Calculations on NiC8O2N6H12S2 (P21/c) with r²SCAN+rVV10 yield an incompressibility of 13 GPa.